Al2InAs2P (space group Pm) / r²SCAN / ΔEf -0.56 eV/atom
MgRh3Ca2 (space group R-3m) / r²SCAN / ΔEf -0.42 eV/atom
ordered La2Te0.5Se1.5S (space group Pm) / HSE06+D3(BJ) / ΔEf -2.11 eV/atom
GaTi4Si (space group I422) / HSE06 / ΔEf -0.54 eV/atom
V3S2Se4 (space group P-3m1) / optB88-vdW (remark: doubtful: it includes the strain energy of another functional's geometry) / ΔEf -0.92 eV/atom
MoTaCN (space group Pmm2) / PBEsol / ΔEf -0.76 eV/atom
PbBaI (space group R-3m) / optB88-vdW (remark: doubtful: it includes the strain energy of another functional's geometry) / ΔEf -1.32 eV/atom
Al2ZnTa (space group I4/mmm) / HSE06 (remark: doubtful: it includes the strain energy of another functional's geometry) / ΔEf -0.23 eV/atom
Hf2Sn3S10 (space group P-3m1) / HSE06+D3(BJ) / ΔEf -1.13 eV/atom
MgSr2S3 (space group P-3m1) / PET-MAD-S 1.6 (machine-learned potential) / ΔEf -2.18 eV/atom
FeAlSr6O2 (space group Fm-3m) / r²SCAN (remark: doubtful) / ΔEf -1.01 eV/atom
ordered GeS0.5Se0.5Te (space group Imm2) / MACE-MPA-0 (machine-learned potential) (remark: doubtful: it relaxed to a cell whose proportions differ from the given one's by over 8%) / ΔEf 0.02 eV/atom
ordered In0.4Al0.6P0.8Sb0.2 (space group R3m) / LAK (remark: doubtful: it includes the strain energy of another functional's geometry) / ΔEf -0.47 eV/atom
Os2SrO6 (space group P-31m) / SOGGA11 / ΔEf -1.14 eV/atom
Ga3ZnTi3Ge2 (space group P-62m) / rSCAN (remark: doubtful: it includes the strain energy of another functional's geometry) / ΔEf -0.29 eV/atom
Al3Cu6Mo2Ta (space group Cmmm) / rev-vdW-DF2 (remark: doubtful: it includes the strain energy of another functional's geometry) / ΔEf -0.05 eV/atom
PbCd2ZnSe4 (space group Pm) / PBEsol+D3(BJ) (remark: doubtful: it includes the strain energy of another functional's geometry) / ΔEf -0.37 eV/atom
Sn3In3Ni2Sr2 (space group C2) / MACE-MPA-0 (machine-learned potential) / ΔEf -0.39 eV/atom
HgMg6O7 (space group Immm) / r²SCAN / ΔEf -2.55 eV/atom
VPd5 (space group Cmmm) / WC / ΔEf -0.23 eV/atom
PbSnCd2Sb4 (space group I-4) / HSE06 / ΔEf -0.05 eV/atom
ordered In0.4Ga0.4Al0.2N (space group Imm2) / r²SCAN / ΔEf -0.56 eV/atom
Fr2CdH4 (space group I4/mmm) / r2SCAN+SOC / ΔEf -0.13 eV/atom
MnCd2S3 (space group P6_3mc) / HSE06 (remark: not the ground state) / ΔEf -0.91 eV/atom